Calculated properties

## O vacancy with added H and OH near the interface of SiO2 on Si0.75Ge0.25(001) strained to Si, Si0.75Ge0.25 side of interface 1, d = 0.3 Å
HSE06 results
remark: one site in one model; a lower structure may be missing; not checked against measurements
binding energy (positive if bound) relative to a free H atom and a free OH radical (charge 0 before and after): 6.38 eV
binding energy (positive if bound) relative to a free H atom and a free OH radical (Fermi level at the VBM of Si0.75Ge0.25): 6.38 eV
binding energy (positive if bound) relative to a free H atom and a free OH radical (Fermi level at mid-gap of Si0.75Ge0.25): 6.38 eV
binding energy (positive if bound) relative to a free H atom and a free OH radical (Fermi level at the CBM of Si0.75Ge0.25): 6.38 eV